Sr$_2$Ca$_6$IrPd (#225), neutral interstitial Pd, 30-atom cell by HISS => DOS near E$_F$ (about ±0.4 eV) 0.576 states/eV per atom
La$_2$CuZnSi$_2$ (#187), (11$\bar{2}$0)-oriented surface, 4.2 Å film by AM05 => calculated energy band gap 0.0 eV
Ir$_2$CoPt (#160), (11$\bar{2}$0)-oriented surface, 8.1 Å film by DFT (PBEsol) => surface energy γ 2.9 J/m²
NiCu$_3$Al$_6$ (#156) by PET-OMat-S (machine-learned potential) => modulus of rigidity (Hill average) 61.52 GPa, E$_{Hill}$ 156.1 GPa, C11 195.3 GPa, C12 85.22 GPa, C13 50.82 GPa, C33 246.3 GPa